First-principles data

| compound | symmetry | case | method | computed VBM–CBM gap [eV] |
|---|---|---|---|---|
| HfTi2N3 (hafnium titanium nitride) | C2/m | +3% equibiaxial strain in (001) | GGA-PBEsol | 0.0 |